Computed values

Task: estimate the r²SCAN+rVV10 result for a (111) superlattice of perovskite SrZrO3 and BaZrO3 (2 and 2 cation planes in turn, stress-free, space group P-1) (remark: not checked against measurements).
Answer: effective number of nearest neighbors around Ba 10.8, Δr_max(Ba) from the ideal site 0.01 Å, avg. bond distance for Zr 2.097 Å, shortest Zr bond length 2.091 Å, effective number of nearest neighbors around Zr 6 and Δr_max(Zr) from the ideal site 0.04 Å